Calculated properties

Within DFT-r2SCAN, Rh₂Zn [C2/m] is found to have an electric field gradient Vzz at Zn of -2.78 ×10²¹ V/m², a Zn-site field-gradient asymmetry parameter of 0.76, a magnitude of CQ(Zn) of 8.21 MHz and a highest nuclear quadrupole resonance frequency of zinc of 2.26 MHz.
Within DFT-r2SCAN, Al₅PtY₃ [P6̄2m] is found to have an electric field gradient Vzz at Y of -4.28 ×10²¹ V/m² and an Y-site field-gradient asymmetry parameter of 0.72.
Ba2Ge [Pnma] was studied in DFT-r2SCAN, where its electric field gradient Vzz at Ge equals 0.79 ×10²¹ V/m², its Ge-site field-gradient asymmetry parameter equals 0.15, its magnitude of CQ(Ge) equals 3.74 MHz and its highest nuclear quadrupole resonance frequency of germanium equals 0.623 MHz.
Within DFT-r2SCAN, AgAu₂Pt [P4/mmm] is found to have an electric field gradient Vzz at Ag of -2.74 ×10²¹ V/m² and an Ag-site field-gradient asymmetry parameter of 0.00.
Within DFT-r2SCAN, FeGeNb [Pnma] is found to have an electric field gradient Vzz at Nb of -2.07 ×10²¹ V/m², a Nb-site field-gradient asymmetry parameter of 0.21, a magnitude of CQ(Nb) of 16.0 MHz, a highest nuclear quadrupole resonance frequency of niobium of 2.66 MHz, an electric field gradient Vzz at Fe of -1.77 ×10²¹ V/m² and a Fe-site field-gradient asymmetry parameter of 0.81.
Within DFT-r2SCAN, B₂Fr₂HfO₆ [R3̄m] is found to have an electric field gradient Vzz at Fr of 19.0 ×10²¹ V/m², a Fr-site field-gradient asymmetry parameter of 0.00, an electric field gradient Vzz at Hf of 9.24 ×10²¹ V/m², a Hf-site field-gradient asymmetry parameter of 0.00, a magnitude of CQ(Hf) of 753 MHz and a highest nuclear quadrupole resonance frequency of hafnium of 161 MHz.
Ga₂Nb₂S₆Ta [R32] was studied in r2SCAN+rVV10, where its electric field gradient Vzz at Ga equals -3.19 ×10²¹ V/m², its Ga-site field-gradient asymmetry parameter equals 0.00, its magnitude of CQ(Ga) equals 13.2 MHz, its highest nuclear quadrupole resonance frequency of gallium equals 6.60 MHz, its electric field gradient Vzz at Ta equals -11.7 ×10²¹ V/m² and its Ta-site field-gradient asymmetry parameter equals 0.00.
Within DFT-r2SCAN, BaCaNb₄O₁₂ [P4/mmm] is found to have an electric field gradient Vzz at Ba of 2.38 ×10²¹ V/m², a Ba-site field-gradient asymmetry parameter of 0.06, a magnitude of CQ(Ba) of 13.6 MHz, a highest nuclear quadrupole resonance frequency of barium of 6.80 MHz, an electric field gradient Vzz at Ca of -0.39 ×10²¹ V/m² and a Ca-site field-gradient asymmetry parameter of 0.09.